Calculated properties

## Zr2CoGe2 (C2/m)
OFR2 results
density of states within about 0.2 eV of the Fermi energy: 0.635 states/eV per atom

## yttrium sesquisulfide (No. 70), with the lattice vectors of Sc₂S₃
TASK results
theoretical direct gap E_g,dir: 2.018 eV
observed: unstrained Y2S3 (monoclinic, P21/m): band gap 2.58 eV

## intermetallic VPd₃ (No. 221)
DFT (LDA) results
net magnetic moment μ: 0.30 μ_B/atom

## osmium oxide (Os₄O₅) (No. 63)
PET-OMat-S (machine-learned potential) results
min. optical phonon freq. at Γ (imag. as negative): -37.38 1/cm

## sodium yttrium scandium telluride (Na₂YScTe₄) (No. 10)
hybrid DFT (HSE06) results
E_f: -1.47 eV per atom

## intermetallic Ni₇Sn (No. 187), with the lattice vectors of Ni₇Ge
PBEsol+DMFT results
largest long-lived d-shell local moment in the paramagnetic state: 0.276 μ_B
maximum equal-time d-shell moment: 1.036 μ_B
ratio of the quasiparticle effective mass to the band mass: 1.885

## intermetallic WRu₂Pt (No. 38), under biaxial strain of -3% in the (001) plane
DFT (r2SCAN) results
longest W bond length in the first coordination shell: 2.966 angstrom
(001) out-of-plane strain: 3.056 %

## intermetallic NbRu₅Al₄ (No. 123)
TM results
E_f: -0.62 eV per atom

## gallium bismuth antimonide (Ga₂BiSb) (No. 115), P4̄m2 chemical order, 17% hetero-pairs
DFT (PBEsol) results
E_f: -0.04 eV per atom

## BeFe2Si (Fm-3m)
PBEsol+SOC results
net magnetic moment μ: 0.27 μ_B/atom

## ErPt3 (Pm-3m)
PET-OMat-S (machine-learned potential) results
K_0: 173 GPa

## sodium gold chloride (NaAuCl₄) (No. 14)
PET-OMAD-S+D3(BJ) (machine-learned potential) results
min. optical phonon freq. at Γ (imag. as negative): 30.67 1/cm

## Zr2WTiTe8 (C2/m), -4.5% biaxial strain in the (100) plane, other dimensions held
rev-vdW-DF2 results
density of states within about 0.4 eV of the Fermi energy: 0.573 states/eV per atom
elastic strain energy: 42.49 meV atom⁻¹
mean biaxial stress (tension positive): -6.006 GPa

## PtCoO2 (R-3m)
WC results
density of states within about 0.2 eV of the Fermi energy: 0.175 states/eV per atom
mean magnitude of the group velocity on the Fermi surface: 6.099 10⁵ m/s

## SOI2 (P21/m)
DFT (LDA) results
CBM effective mass: 0.58 m_e

## intermetallic ScRhGaAl₄ (No. 123)
hybrid DFT (HSE06) results
second-order elastic constant C33: 205.7 GPa
second-order elastic constant C44: 68.84 GPa
ν_H: 0.243
longitudinal wave speed c_L in a polycrystal: 6.545 km s⁻¹
shear sound speed (polycrystalline): 3.812 km s⁻¹
Θ_D (elastic): 492.0 K

## CuAuBrI (No. 156)
hybrid DFT (HSE06) results
CBM effective mass: 0.18 m_e

## scandium iridium ruthenium boride (ScIrRuB₂) (No. 119)
DFT (PBEsol) results
second-order elastic constant C33: 256.5 GPa
second-order elastic constant C44: 85.71 GPa
ν_H: 0.305
longitudinal wave speed c_L in a polycrystal: 5.876 km s⁻¹
shear sound speed (polycrystalline): 3.113 km s⁻¹
Θ_D (elastic): 452.6 K

## Mn4Co3Pt (P4/mmm), on the lattice of Mn4Co3Ni
DFT (PBEsol) results
⟨d_NN⟩: 2.424 angstrom
mean bond length between the Pt site and its 8 nearest neighbours: 2.577 angstrom

## 87R-silicon carbide (No. 160), under biaxial strain of -1.2% in the (112̄0) plane
DFT (PBEsol) results
theoretical E_gap: 1.73 eV
observed: unstrained SiC (4H, P63mc): band gap 3.26 eV (300 K)

## strontium calcium indium arsenide (SrCa₂In₂As₄) (No. 2), ordered P1̄ structure
hybrid DFT (HSE06) results
theoretical E_gap: 0.89 eV

## potassium iron tantalum oxide (KFeTa₂O₆) (No. 225)
DFT (PBEsol) results
remark: not the ground state
spin polarization around the Fermi energy: -80.92 %
arithmetic mean of the Voigt and Reuss shear moduli: 96.66 GPa
aggregate Young's modulus Y (VRH): 251.8 GPa
second-order elastic constant C11: 462.5 GPa
second-order elastic constant C12: 87.58 GPa
second-order elastic constant C44: 59.96 GPa

## intermetallic IrPt₂Cu₃ (No. 47)
SevenNet-l3i5 (machine-learned potential) results
mean atomic volume: 13.7 Å³/atom

## intermetallic WPt₇ (No. 139)
MACE-MPA-0 (machine-learned potential) results
arithmetic mean of the Voigt and Reuss shear moduli: 80.20 GPa
aggregate Young's modulus Y (VRH): 218.9 GPa
second-order elastic constant C11: 357.2 GPa
second-order elastic constant C12: 221.8 GPa
second-order elastic constant C13: 226.6 GPa
second-order elastic constant C33: 358.1 GPa